Computed values

- La₂ZnO₄ (I4/mmm, tetragonal), +1.12% shear strain between [110] and [001]: MACE-MPA-0+D3(BJ) (machine-learned potential) energy relative to the unstrained structure 0.261 meV per atom, shear stress 0.544 GPa
- W₄Se₇Te (P3m1, trigonal), -3.6% biaxial strain in the (0001) plane, other dimensions held: PBE+D3(BJ) energy relative to the unstrained structure 41.24 meV per atom, average in-plane stress (tensile positive) -9.781 GPa
- Ti₆BSi₂ (P6̄2m, hexagonal), +1.5% shear strain between [1-100] and [0001]: PW91 (remark: doubtful: it includes the strain energy of another functional's geometry) energy relative to the unstrained structure 1.247 meV per atom
- Zn₄Cu₄AsP₃ (P4̄3m, cubic), +3% biaxial strain in the (001) plane: LDA (remark: doubtful) energy relative to the unstrained structure 6.710 meV per atom
- In₃PSb₂ (I4̄m2, tetragonal), +1% biaxial strain in the (001) plane: PBE energy relative to the unstrained structure 1.245 meV per atom, average in-plane stress (tensile positive) 0.599 GPa
- Y3Sc3InN7 (R3m), -1.5% uniaxial strain along [0001]: PET-OMat-S (machine-learned potential) energy relative to the unstrained structure 2.858 meV per atom, σ (uniaxial, tension positive) -4.569 GPa
- shandite Pb₂Ni₃S₂, +3% biaxial strain in the (0001) plane: r2SCAN (remark: doubtful) energy relative to the unstrained structure 9.428 meV per atom
- Ge₃Si₃N₈ (C2, monoclinic), +2.4% uniaxial strain along [001], other dimensions held: LDA energy relative to the unstrained structure 6.044 meV per atom, σ (uniaxial, tension positive) 8.013 GPa
- WSeTe, two-dimensional crystal, -2% biaxial strain in its plane: CHGNet 0.3.0 (machine-learned potential) energy relative to the unstrained structure 8.441 meV per atom, average in-plane stress (tensile positive) -1.990 N/m
- ZnMgO₂ (P4/mmm, tetragonal), -0.75% biaxial strain in the (001) plane: PBEsol energy relative to the unstrained structure 1.125 meV per atom, average in-plane stress (tensile positive) -2.319 GPa
- CsCl (Pm3̄m, cubic), -4.5% biaxial strain in the (110) plane, other dimensions held: AM05 energy relative to the unstrained structure 20.99 meV per atom, average in-plane stress (tensile positive) -2.468 GPa
- Fe₂BiLaO₆ (R3, rhombohedral), +1.6% biaxial strain in the (0001) plane: PBEsol (remark: doubtful) energy relative to the unstrained structure 5.198 meV per atom, average in-plane stress (tensile positive) 4.490 GPa
- BN (P-6m2), -1% uniaxial strain along [11-20]: rev-vdW-DF2 energy relative to the unstrained structure 2.439 meV per atom, σ (uniaxial, tension positive) -8.637 GPa
- HfSe₂, two-dimensional crystal, +0.8% biaxial strain in its plane: PBE energy relative to the unstrained structure 1.404 meV per atom, average in-plane stress (tensile positive) 0.674 N/m
- Hf3CoNiSi3 (Amm2), +0.8% biaxial strain in the (001) plane: SevenNet-0 (machine-learned potential) energy relative to the unstrained structure 0.900 meV per atom, average in-plane stress (tensile positive) 1.190 GPa
- Ba2HfPbO6 (P4/mmm), +2.4% uniaxial strain along [001]: PBE energy relative to the unstrained structure 5.375 meV per atom, σ (uniaxial, tension positive) 4.292 GPa